At the r²SCAN level, Zr2Ir2Ga (C2/c) shows an intensity reflection coefficient at 450 nm of 50 %, an intensity reflection coefficient at 550 nm of 50 %, an intensity reflection coefficient at 633 nm of 53 % and an intensity reflection coefficient at 650 nm of 54 %.

At the r²SCAN level, Al3CoSc3Si2 (P-62m) shows an intensity reflection coefficient at 450 nm of 53 %, an intensity reflection coefficient at 550 nm of 49 %, an intensity reflection coefficient at 633 nm of 52 % and an intensity reflection coefficient at 650 nm of 52 %.